Simulation summary

| Compound | Space group | System | Theory | Remark | Result |
|---|---|---|---|---|---|
| (11-20) Mg2PCl surface | P-6m2 | 4.5 Å film | MACE-MPA-0 (machine-learned potential) | - | surface formation energy 0.28 J m-2 |
| ordered W0.5Mo0.5O2 | P-6m2 | neutral Mo vacancy defect, 24-atom cell, from the pure elements | PBE+D3(BJ) | - | defect formation energy 6.03 eV |
| In3AlNP3 | Amm2 | - | GGA-PBE | - | calculated energy gap 0.00 eV |
| (10-10) Ta2NbC3 surface | P-3m1 | 13.7 Å film | GGA-PBE | - | vacuum work function 4.19 eV |
| HfS2 | - | neutral Hf vacancy defect in a sheet, 36-atom cell, S-rich | GGA-PBEsol | doubtful | defect formation energy 4.66 eV |
| (010) BaSnS2 surface | P21/c | 18.7 Å film | r²SCAN | - | surface formation energy 0.25 J m-2 |
| Cd6S5Se | P-3m1 | As substituting for S (site 2 of 3), 1 in 15 | PBE+D3 | doubtful | density of states within about 0.4 eV of the Fermi energy 0.184 states/eV per atom |
| MgSnSb2 | R3m | - | LDA | - | density of states within about 0.4 eV of the Fermi energy 0.216 states/eV per atom |